Computed values

Task: estimate the r²SCAN+rVV10 result for monoclinic C$_{10}$H$_8$N$_2$O$_8$ (P2$_1$/c).
Answer: mean Bader atomic volume of carbon 8.0 Å3, mean Bader atomic volume of hydrogen 2.7 Å3, mean Bader atomic volume of oxygen 16.6 Å3 and mean Bader atomic volume of nitrogen 10.1 Å3